DFT results

- As2BaCuSr (Cmc21, no. 36), under +4.5% shear between [001] and [010]: DFT-r2SCAN (remark: doubtful: it relaxed to a cell whose proportions differ from the given one's by over 8%) computed E_g 0.00 eV